[PET-OMAD-S (machine-learned potential)] chalcopyrite CuGaTe2 in I-42d: volume per atom = 27 Å³ per atom
[GGA-PBEsol] Cr in Im-3m, (311) surface, 6.4 Å film: workfunction = 4.3 eV [observed: Cr (Im-3m): work function = 4.5 eV (in vacuum)]
[DFT-LDA] Ni-Au-Zn compound NiAu2Zn in P4mm, No. 99: mean density of states in a window of roughly ±0.2 eV centred on E_F = 0.403 states/eV per atom, mean Fermi velocity ⟨v_F⟩ = 6.347 10⁵ m/s
[WC] Ti-W compound TiW in I4/mmm, No. 139: mean density of states in a window of roughly ±0.4 eV centred on E_F = 1.348 states/eV per atom
[HSE] filled skutterudite Co4SnSb12, neutral Sb_Co center, cell size N_atoms = 34: mean density of states in a window of roughly ±0.4 eV centred on E_F = 0.287 states/eV per atom
[LAK] cobalt iridium silicide CoIrSi4 in P4/mmm, No. 123: mean density of states in a window of roughly ±0.4 eV centred on E_F = 0.275 states/eV per atom
[r²SCAN] platinum palladium germanide PtPd2Ge4 in R-3m, No. 166, (11-20)-oriented surface, 5.9 Å slab: mean density of states in a window of roughly ±0.2 eV centred on E_F = 0.356 states/eV per atom
[PET-OMat-S (machine-learned potential)] Mg3SSe2(100) surface in Immm, No. 71, 7.6 Å slab: surface energy per unit area = 0.7 J/m^2
[r²SCAN] KAg3Te2 in C2/m, (110) surface, 4.3 Å film: average nearest-neighbour interatomic distance = 2.762 Å, film thickness measured between the outermost atomic centers = 3.683 Å, shortest interatomic contact = 2.647 Å
[optB88-vdW] niobium tungsten silicide Nb4WSi3 in I4/mcm, No. 140, (101)-oriented surface, 11.2 Å slab: workfunction = 4.4 eV
[r²SCAN] calcium lanthanum yttrium telluride Ca3LaY3Te8 in R-3m, No. 166, W_Y center, 1-in-6 replacement: mean density of states in a window of roughly ±0.4 eV centred on E_F = 0.366 states/eV per atom
[r²SCAN] D019 Fe3Ge in P63/mmc, (10-11) surface, 12.0 Å film: mean density of states in a window of roughly ±0.2 eV centred on E_F = 0.581 states/eV per atom, DOS spin polarization near E_F = -30.65 %, highest spin moment of any atom = 2.965 Bohr magnetons
[r²SCAN] NaCl-type NpN(001) surface, 9.6 Å slab: net magnetization = 1.7 Bohr magnetons per atom
[r2SCAN+rVV10] aluminum tin sulfide AlSnS2 in R-3m, No. 166: mean density of states in a window of roughly ±0.4 eV centred on E_F = 0.173 states/eV per atom
[r2SCAN+SOC] lanthanum uranium arsenide LaUAs2 in P4/mmm, No. 123: mean density of states in a window of roughly ±0.4 eV centred on E_F = 1.330 states/eV per atom
[HSE] Gd-Pt-In compound GdPt2In, (10-10)-oriented film, ≈8 Å thick, Gd → La substitution at the outermost Gd sites: workfunction = 3.5 eV
[HSE] Nb4AlGeC2(11-20) surface in P-6m2, No. 187, 6.3 Å slab: calculated band-gap energy = 0.0 eV
[r²SCAN] Ru-Rh-Pt compound RuRh2Pt in I-4m2, No. 119: mean density of states in a window of roughly ±0.4 eV centred on E_F = 1.196 states/eV per atom
[GGA-PBEsol] hexagonal InGaO3 in P6_3/mmc, No. 194, Hg_In center, 1-in-8 replacement: substitutional energy = 4.5 eV
[GGA-PBEsol] palladium cobalt nickel germanide PdCo2NiGe2 in P3m1, No. 156, (11-20)-oriented surface, 4.0 Å slab: surface energy per unit area = 1.7 J/m^2
[GGA-PBEsol] Zr-Ni-Cu compound Zr4NiCu in I422, No. 97, (100)-oriented surface, 9.8 Å slab: workfunction = 3.2 eV
[HISS] magnesium hafnium carbide MgHf2C in R3m, No. 160, (11-20)-oriented surface, 9.8 Å slab: workfunction = 3.4 eV
[r²SCAN] Fe-Co-Al compound FeCo3Al2 in P4/mmm, No. 123, neutral V_Fe center, supercell size: 24 atoms, reference: pure elements: ΔE_f = 3.5 eV
[r2SCAN+D3(BJ)] Sn4TeS7 in Fmm2: effective mass of electrons = 0.20 m_0
[MACE-MPA-0 (machine-learned potential)] U-Pd-Ga compound UPdGa in P-62m, No. 189, (10-10)-oriented surface, 11.7 Å slab: surface energy per unit area = 1.5 J/m^2
[SevenNet-l3i5 (machine-learned potential)] LaTaN2O in Pbcm, No. 57: lowest zone-center optical phonon frequency (negative if imaginary) = -56.53 cm^-1
[GGA-PBEsol] yttrium scandium indium nitride Y3ScIn4N8 in Cm, No. 8, neutral O_i center, supercell size: 32 atoms, reference: pure elements: ΔE_f = -0.1 eV
[DFT-LDA] tin germanide SnGe2 in Imma, No. 74, (001)-oriented surface, H-terminated 12.0 Å slab: mean density of states in a window of roughly ±0.2 eV centred on E_F = 0.039 states/eV per atom
[GGA-PBEsol] La2Pt3InGa4 in C222, Cd substituting for Ga (site 1 of 3), 1 in 12: mean density of states in a window of roughly ±0.4 eV centred on E_F = 0.583 states/eV per atom
[WC] Al5P2As2Sb in Cm, No. 8: calculated band-gap energy = 0.8 eV
[r²SCAN] Hf-Rh-In compound Hf3Rh4In in C2/m, No. 12: volume per atom = 17 Å³ per atom
[r²SCAN] Ge5Te6 in C2/m, No. 12: shortest interatomic contact = 2.808 Å